Simulation summary

Sn₂Cr₃Se₈ (C2/m, No. 12), neutral Se vacancy (next to 2 Cr and 1 Sn), periodic cell with 26 atoms
functional: r2SCAN meta-GGA
DOS near E_F (about ±0.4 eV): 0.220 states/eV per atom
spin polarization near the Fermi level: 17.86 %
total spin moment per cell: 17.96 μB
maximum local spin moment: 3.308 μB

Hf₂TaS₃Te₃, freestanding sheet
functional: r2SCAN-L
remark: doubtful
WF: 4.60 eV

Ca₄Sn₃GeN₈ (R3̄m, No. 166), neutral He at an interstitial site, 32-atom supercell, referenced to the pure elements
functional: HSE06 hybrid DFT
remark: doubtful: it includes the strain energy of another functional's geometry
defect formation energy: 2.19 eV

CsO(110) surface (Cmce, No. 64), t_film = 15.9 Å
functional: HSE06 hybrid DFT
theoretical direct band gap: 1.974 eV

NdZnAsO (P4/nmm)
functional: PBEsol+U
maximum local spin moment: 2.852 μB

CdHgSSe (Pmn2₁, No. 31), neutral antisite S on the Se sublattice, periodic cell with 32 atoms
functional: HISS
theoretical width of the largest electronic gap close to E_F: 1.315 eV
theoretical gap between the highest occupied and lowest unoccupied levels: 1.315 eV

Cd₃Zn₃Te₂S₂Se₂ (Cm, No. 8)
functional: r2SCAN+rVV10
formation energy from the elements: -0.69 eV per atom

Ga₄N₃As (Pmn2₁, No. 31), neutral N vacancy (site 2 of 3), periodic cell with 32 atoms
functional: r2SCAN meta-GGA
DOS near E_F (about ±0.4 eV): 0.127 states/eV per atom

Mg₂PtSn(0001) surface (P6₃/mmc, No. 194), t_film = 16.9 Å
functional: mTASK
remark: doubtful
WF: 1.52 eV

Hf₂Nb₂C₃(001) surface (C2/m, No. 12), t_film = 10.7 Å
functional: r2SCAN+SOC
DOS near E_F (about ±0.2 eV): 0.512 states/eV per atom

InGa₃N₂As₂(112̄0) surface (R3m, No. 160), t_film = 7.2 Å
functional: r2SCAN meta-GGA
remark: doubtful: the cell isn't fully relaxed
theoretical energy band gap: 0.74 eV

Sr₂WO₄ (Fmmm, No. 69)
functional: r2SCAN meta-GGA
unit-cell edge length a: 5.535 Å
b: 5.545 Å
c-axis length: 12.94 Å
crystallographic density D_x: 7.077 g/cm^3
avg. NN distance r_NN: 2.137 Å
average distance d_avg from W to the 6 nearest atoms: 2.009 Å

Ti5Pd3 (P4/mmm), (110) surface, 8.2 Å film
functional: HSE06 hybrid DFT
remark: doubtful: it includes the strain energy of another functional's geometry
surface energy γ: 2.01 J m-2

Sc3Pt2Ag3 (P-62m)
functional: DFT (PBEsol)
DOS near E_F (about ±0.4 eV): 0.584 states/eV per atom
Voigt–Reuss–Hill shear modulus: 40.29 GPa
Young's modulus E in the Hill approximation: 107.8 GPa
C11: 176.9 GPa
C12: 91.77 GPa
C13: 90.45 GPa

HfPdGe (P31m, No. 157), Bi at the Ge position (next to 6 Hf and 3 Pd), 1 out of 9
functional: PET-OMAD-S (machine-learned potential)
substitution energy E_sub: 2.11 eV

HgZn₄S₃Se₂(010) surface (Imm2, No. 44), t_film = 7.9 Å
functional: HSE06 hybrid DFT
electron affinity χ: 3.83 eV

CdHgZn₂Te₄(010) surface (Cm, No. 8), t_film = 11.1 Å
functional: PET-OMat-S (machine-learned potential)
surface energy γ: 0.14 J m-2

Pt₃In (P6₃/mmc, No. 194), neutral In vacancy, supercell size: 24 atoms, chemical potential limit: In-rich
functional: HSE06 hybrid DFT
remark: doubtful: it includes the strain energy of another functional's geometry
defect formation energy: 3.99 eV

Ti5Ru4Cu (P4/m), neutral N interstitial, 30-atom cell
functional: DFT (PBEsol)
DOS near E_F (about ±0.4 eV): 0.556 states/eV per atom

Tl₃TeO₃F₃ (R3, No. 146), Zn at the Tl position (next to 3 F and 3 O), 1 out of 9
functional: WC
total spin moment per cell: 0.998 μB
maximum local spin moment: 0.183 μB

Nb₂Sn₂S₇Se (P3m1, No. 156), Ga at the Nb position (next to 3 S and 3 Se), 1 out of 6
functional: r2SCAN meta-GGA
DOS near E_F (about ±0.4 eV): 0.263 states/eV per atom

ZnSnBi₂(110) surface (I4̄2d, No. 122), t_film = 9.1 Å
functional: DFT (PBEsol)
DOS near E_F (about ±0.2 eV): 0.124 states/eV per atom

Mn2Ga2Ge (P-3m1), neutral Ge-on-Mn antisite, 30-atom cell
functional: HISS
DOS near E_F (about ±0.4 eV): 0.332 states/eV per atom
spin polarization near the Fermi level: -14.79 %
total spin moment per cell: 37.26 μB
maximum local spin moment: 3.906 μB

Tl₂ZrBr₆ (C2/m, No. 12), Zn at the Tl position, 1 out of 8
functional: r2SCAN+rVV10
remark: doubtful: it includes the strain energy of another functional's geometry
substitution energy E_sub: 2.40 eV